Simulation summary

KAgO2 (Pmmm), neutral O vacancy, 32-atom cell, from the pure elements
functional: r2SCAN+D3(BJ)-ATM
formation energy E_f: 1.66 eV

Au5Ag3In6Sn2 (#25)
functional: PBEsol
density of electronic states g(E) within roughly 0.4 eV on either side of the Fermi level: 0.318 states/eV per atom